Within HSE06 hybrid DFT, Ca on W's site in free-standing monolayer 2H-WS2 (remark: not checked against measurements) is found to have a formation energy when neutral (from fcc Ca and bcc W) of 3.36 eV.
NO on S's site in free-standing monolayer 1T-HfS2 was studied in HSE06 hybrid DFT (remark: not checked against measurements), where its formation energy when neutral (from N2 gas, O2 gas and α-S) equals -0.39 eV.